First-principles data

LDA predicts that Mg$_5$Ni$_3$O$_8$ [R$\bar{3}$m] (120° spin configuration) has a magnetization M of 0.0 μB per atom.
HSE06 gives Ga$_2$In$_2$P$_3$As [Cc] a crystal density of 4.743 g/cm^3, a mean nearest-neighbour distance of 2.431 Å, a unit-cell parameter a of 14.00 Å, a b of 8.113 Å, a c of 8.103 Å and a β angle of the conventional unit cell of 125.2 degrees.